At the rMS-RPBEl level, a neutral Ba vacancy in Ba2Au4In3Sb (P-4m2) (30-atom cell) shows a DOS within ~0.4 eV of E$_{F}$ of 0.478 states/eV per atom. According to DFT-HSE06, Mg$_{6}$Y$_{6}$PdPtAg$_{2}$Al$_{2}$ (P$\bar{6}$) has a DOS within ~0.4 eV of E$_{F}$ of 0.505 states/eV per atom. At the DFT-PBEsol level, P substituting for Se in Cu3AsSe4 (P-43m) (25% P) shows a DOS within ~0.4 eV of E$_{F}$ of 0.463 states/eV per atom. According to v2-sregTM, Ni5As (C2/m) has a DOS within ~0.4 eV of E$_{F}$ of 1.274 states/eV per atom. According to DFT-r2SCAN, In substituting for Sn (site 3 of 5) in Sn5Ge9 (Imm2) (1 in 10) has a DOS within ~0.4 eV of E$_{F}$ of 0.144 states/eV per atom. According to DFT-r2SCAN, La3Mo2WN6 (C2/m) has a DOS within ~0.4 eV of E$_{F}$ of 0.323 states/eV per atom, a G$_{VRH}$ of 119.5 GPa, an E$_{VRH}$ of 296.8 GPa, an energy of mixing ΔE$_{mix}$ (reference states: LaMoN$_{2}$ and LaWN$_{2}$, both in space group P4/mmm) of -4.798 meV per atom, a polycrystalline Poisson's ratio ν (Hill average) of 0.242 and a polycrystalline longitudinal elastic wave velocity v$_{l}$ of 6.461 km s⁻¹. According to rev-vdW-DF2, a neutral Ta-on-Hf antisite (next to 3 S and 3 Se) in Hf2TaS2Se4 (P3m1) (36-atom cell) has a DOS within ~0.4 eV of E$_{F}$ of 0.348 states/eV per atom. According to TM, a neutral Al-on-Cu antisite (next to 6 Al and 8 Cu) in Cu4Al3 (R-3) (28-atom cell) has a DOS within ~0.4 eV of E$_{F}$ of 0.259 states/eV per atom. At the vdW-DF2 level, the Y$_\text{i}^{×}$ defect in CaYSeS (R3m) (28-atom cell) shows a DOS within ~0.4 eV of E$_{F}$ of 0.367 states/eV per atom. At the DFT-HSE06 level, Zr$_{4}$AsS$_{5}$ (C2/m) shows a DOS within ~0.4 eV of E$_{F}$ of 0.344 states/eV per atom. At the LDA (VWN) level, In substituting for Au in Au (Fm-3m) (1 in 27) (remark: doubtful) shows a DOS within ~0.4 eV of E$_{F}$ of 0.275 states/eV per atom. At the optB86b-vdW level, Au substituting for Pd in VPdNi4 (F-43m) (1 in 4) shows a DOS within ~0.4 eV of E$_{F}$ of 1.018 states/eV per atom.